Simulation summary

| Crystal | System | Method | Remark | Result |
|---|---|---|---|---|
| V_O with added F near the a-HfO2/a-Al2O3 interface | 1.9 Å into the a-HfO2 from interface 1 | HISS | one site in one model; not checked against measurements | E_bind of F (isolated-atom reference, positive = stable against loss of the atom), same charge 0 with and without the atom 6.61 eV; E_bind of F (isolated-atom reference, positive = stable against loss of the atom), same charge -1 with and without the atom 6.70 eV; energy released on binding a free F atom, with the Fermi level at the conduction-band minimum of amorphous HfO2 5.40 eV |
| oxygen vacancy with an added fluorine atom near the interface of SiO2 deposited on the polar faces of GaN | interface 2, GaN (000-1) (N face)/amorphous SiO2, d = 1.4 Å into the SiO2 | DFT-HSE06 | one site in one model; includes a wider rearrangement of the stack; not checked against measurements | E_b vs. free F atom (E_F = E_V of GaN, positive when bound) 2.62 eV; binding energy relative to an isolated F atom with the Fermi level at midgap of GaN (positive = bound) 4.23 eV |
| Si dangling bond (backed by three N) after F addition, near the interface of Si3N4 on the polar faces of GaN | interface 2, GaN (000-1) (N face)/amorphous Si3N4, d = 5.1 Å into the Si3N4 | DFT-r2SCAN | one site in one model; the site was built around H, so may be tight; a lower structure may be missing; not checked against measurements | E_bind of F (isolated-atom reference, positive = stable against loss of the atom), same charge 0 with and without the atom 6.69 eV; E_b vs. free F atom (E_F = E_V of GaN, positive when bound) 5.71 eV; binding energy relative to an isolated F atom with the Fermi level at midgap of GaN (positive = bound) 6.69 eV; BE w.r.t. free F atom (positive = bound, E_F at GaN CB edge) 6.69 eV |
| O vacancy plus F close to the interface between orthorhombic-phase Hf0.5Zr0.5O2(100) and amorphous SiO2 | 1.8 Å deep in the o-phase Hf0.5Zr0.5O2, relative to interface 1 | DFT-r2SCAN | one site in one model; the defect moves or rebonds away from this site; not checked against measurements | binding energy (positive if bound) relative to a free F atom (Fermi level at the VBM of orthorhombic Hf0.5Zr0.5O2) 2.07 eV; binding energy (positive if bound) relative to a free F atom (Fermi level at mid-gap of orthorhombic Hf0.5Zr0.5O2) 4.29 eV |
| O vacancy with added F near the SiO2/Si(001) interface (model 3) | 0.4 Å into the a-SiO2 from interface 1 | HISS | one site in one model; the passivant doesn't stay bonded at the defect; its rebonding leaves an atom further out short of a bond; its depth differs with its charge; not checked against measurements | E_bind of F (isolated-atom reference, positive = stable against loss of the atom), same charge 0 with and without the atom 4.63 eV; F detachment energy to a free atom (electron chemical potential at Si midgap, positive if bound) 4.63 eV; BE relative to gas-phase atomic F (E_C − E_F = 0 in Si, positive = favorable binding) 4.63 eV |
| nitrogen dangling bond with three Al neighbours plus an added F atom, near the interface of an Al2O3 on Al0.25Ga0.75N(0001) stack | N-face Al0.25Ga0.75N(000-1)/Al2O3, interface no. 2, 1.3 Å on the Al0.25Ga0.75N side | DFT-HSE06 | one site in one model; the site was built around H, so may be tight; a lower structure may be missing; the passivant doesn't stay bonded at the defect; the defect moves or rebonds away from this site; not checked against measurements | E_bind of F (isolated-atom reference, positive = stable against loss of the atom), same charge -1 with and without the atom 2.35 eV; binding energy relative to an isolated F atom with the Fermi level at midgap of Al0.25Ga0.75N (positive = bound) 2.35 eV; BE w.r.t. free F atom (positive = bound, E_F at Al0.25Ga0.75N CB edge) 4.09 eV |
| an N dangling bond (backed by two Si) with added F near the interface of Si3N4 on the polar faces of Al0.25Ga0.75N | 4.6 Å into the amorphous Si3N4 from interface 2, the N face, (000-1), of Al0.25Ga0.75N against Si3N4 | DFT-r2SCAN | one site in one model; the site was built around H, so may be tight; a lower structure may be missing; the passivant doesn't stay bonded at the defect; the defect moves or rebonds away from this site; not checked against measurements | E_bind of F (isolated-atom reference, positive = stable against loss of the atom), same charge -1 with and without the atom 2.32 eV; binding energy relative to an isolated F atom with the Fermi level at midgap of Al0.25Ga0.75N (positive = bound) 2.32 eV; BE w.r.t. free F atom (positive = bound, E_F at Al0.25Ga0.75N CB edge) 2.82 eV |
| O vacancy plus F close to the interface between amorphous HfO2 and a WS2 monolayer | 1.1 Å into the a-HfO2 from interface 1 | r2SCAN+rVV10 | one site in one model; not checked against measurements | E_bind of F (isolated-atom reference, positive = stable against loss of the atom), same charge +1 with and without the atom 7.28 eV |
| O vacancy with added F near the interface of amorphous Al2O3 on SnO(001) | 2.7 angstroms inside the SnO from interface 1 | HISS | one site in one model; includes a wider rearrangement of the stack; not checked against measurements | E_bind of F (isolated-atom reference, positive = stable against loss of the atom), same charge +1 with and without the atom 4.22 eV |
| oxygen vacancy with incorporated fluorine near the interface of amorphous HfO2 on amorphous SiO2, model 2 | 1.0 Å into the a-HfO2 from interface 1 | DFT-r2SCAN | one site in one model; not checked against measurements | E_bind of F (isolated-atom reference, positive = stable against loss of the atom), same charge +1 with and without the atom 7.24 eV; energy released on binding a free F atom, with the Fermi level at the conduction-band minimum of amorphous HfO2 5.91 eV |
| C_O-F complex near the a-SiO2/a-InGaZnO4 interface | 1.7 Å into the a-InGaZnO4 from interface 1 | DFT-r2SCAN | one site in one model; includes a wider rearrangement of the stack; the passivant doesn't stay bonded at the defect; an unsure charge correction; not checked against measurements | E_bind of F (isolated-atom reference, positive = stable against loss of the atom), same charge +3 with and without the atom 4.86 eV |
| an O vacancy with added F near the interface of amorphous La2O3 on amorphous SiO2 | 3.1 Å into the amorphous La2O3 from interface 1 | HISS | one site in one model; not checked against measurements | E_bind of F (isolated-atom reference, positive = stable against loss of the atom), same charge +1 with and without the atom 7.16 eV; E_bind of F (isolated-atom reference, positive = stable against loss of the atom), same charge 0 with and without the atom 7.16 eV; E_bind of F (isolated-atom reference, positive = stable against loss of the atom), same charge -1 with and without the atom 7.14 eV; energy released on binding a free F atom, with the Fermi level at the conduction-band minimum of amorphous La2O3 7.14 eV |